DFT results

PBEsol gives the (100) face of barium orthotitanate (Ba2TiO4) (Fmm2) an IP of 3.4 eV.
BSE on r²SCAN gives Bi1 Nd1 O1 S2 (P4/nmm) an O K-edge linear dichroism of 0.88 Mb and a BSE core-exciton binding energy of the first O K-edge peak of -2.1 eV.